Simulation summary

compound  system  functional  remark  result
Si(100)-(2×1):F with one F on each dimer atom  etch step F2(g) → F (on a further Si and a further Si) + F (on a further Si), with the surface's Si-Si parted (the first reaction of F2 near the Si-Ge back bond of (*Ge)SiF3; once the site has reacted with 2 F2; Ge in place of two of the site's Si neighbours), in-plane supercell area: 1.18 nm2  transition-state theory on rev-vdW-DF2//r2SCAN+rVV10  r2SCAN+rVV10 missed its lab check on barriers; another bond may react more easily; the saddle may be that of another motion  lg(r/s⁻¹) per free surface site at 25 °C, starting from the gas at a pressure of 1 Torr 3.0; lg(r/s⁻¹) per free surface site at 250 °C, starting from the gas at a pressure of 1 Torr 3.1; lg(r/s⁻¹) per free surface site at 600 °C, starting from the gas at a pressure of 1 Torr 3.3; log10 of the unimolecular rate constant in s⁻¹ at 25 °C, adsorbed state to transition state 10.9
β-Si3N4(0001) with mixed NH2 (6.0 per nm²) and NH (6.0 per nm²) termination  reaction N-Hf(C5H5)(NMe2)2* + N2H4 → N-Hf(C5H5)(NMe2)(NHNH2)* + HNMe2 (co-reactant's ligand exchange; following N-H* + HfCp(NMe2)3 → N-Hf(C5H5)(NMe2)2* + HNMe2; the grafted Hf is bonded to one NH of the surface), 1.50 nm² simulation cell  transition-state theory on ωB97M-V//r2SCAN+rVV10  r2SCAN+rVV10 missed its lab check on barriers  log rate (base 10, s⁻¹ per free site) with the gas at 1 Torr as the initial state, at 100 °C -4.8; log rate (base 10, s⁻¹ per free site) with the gas at 1 Torr as the initial state, at 200 °C -3.4; log rate (base 10, s⁻¹ per free site) with the gas at 1 Torr as the initial state, at 300 °C -2.5; log rate (base 10, s⁻¹ per free site) with the gas at 1 Torr as the initial state, at 400 °C -1.8; log10 of the rate coefficient in s⁻¹ for crossing the barrier out of the adsorbed state at 100 °C -0.2; log10 of the rate coefficient in s⁻¹ for crossing the barrier out of the adsorbed state at 200 °C 2.4
a-SiO2, surface OH number density = 4.1 per nm²  etch step (*O)3Si(OH) + HCl(g) → (*O)3SiCl + H2O(g) (HCl replacing OH), initial d(Si–O) = 1.60, 1.63, 1.64, 1.64 Å at one Si site, 1.45 nm² supercell  transition-state theory on ωB97M-V//r2SCAN+rVV10  r2SCAN+rVV10 missed its lab check on barriers; one patch of a glass that a learned potential made; one site of one small amorphous model; the surface is metastable, as it has a lower form  lg(r/s⁻¹) per free surface site at 25 °C, starting from the gas at a pressure of 1 Torr -13.3; lg(r/s⁻¹) per free surface site at 250 °C, starting from the gas at a pressure of 1 Torr -6.6; lg(r/s⁻¹) per free surface site at 600 °C, starting from the gas at a pressure of 1 Torr -3.1; log10 of the unimolecular rate constant in s⁻¹ at 25 °C, adsorbed state to transition state -8.3; log10 of the unimolecular rate constant in s⁻¹ at 250 °C, adsorbed state to transition state 0.4; log10 of the unimolecular rate constant in s⁻¹ at 600 °C, adsorbed state to transition state 5.0
bare Si(001)-2×1 surface  reaction BH3(g) → BH2* + H* (dissociative adsorption) at neighbouring atoms of two dimers in one row (bare Ge and bare Ge), 2.36 nm² simulation cell  transition-state theory on RPBE//r2SCAN+rVV10  r2SCAN+rVV10 missed its lab check on barriers; a higher saddle may lie on the way  log rate (base 10, s⁻¹ per free site) with the gas at 1 Torr as the initial state, at 1000 °C 3.4; log10 of the rate coefficient in s⁻¹ for crossing the barrier out of the adsorbed state at 400 °C 5.6; log10 of the rate coefficient in s⁻¹ for crossing the barrier out of the adsorbed state at 600 °C 7.4; log10 of the rate coefficient in s⁻¹ for crossing the barrier out of the adsorbed state at 800 °C 8.5; log10 of the rate coefficient in s⁻¹ for crossing the barrier out of the adsorbed state at 1000 °C 9.2
clean Ge(001)-2×1, strained by −3.0% in its plane  reaction SiH3CH3(g) → SiH2CH3* + H* (dissociative adsorption) at the two atoms of one dimer (bare Ge and bare Ge), 2.41 nm² cell  transition-state theory on r2SCAN+rVV10  this method missed its lab check on barriers  log rate (base 10, s⁻¹ per free site) with the gas at 1 Torr as the initial state, at 300 °C 0.4; log rate (base 10, s⁻¹ per free site) with the gas at 1 Torr as the initial state, at 400 °C 0.7; log rate (base 10, s⁻¹ per free site) with the gas at 1 Torr as the initial state, at 500 °C 0.9; log10 of the rate coefficient in s⁻¹ for crossing the barrier out of the adsorbed state at 300 °C 7.0; log10 of the rate coefficient in s⁻¹ for crossing the barrier out of the adsorbed state at 400 °C 7.8; log10 of the rate coefficient in s⁻¹ for crossing the barrier out of the adsorbed state at 500 °C 8.4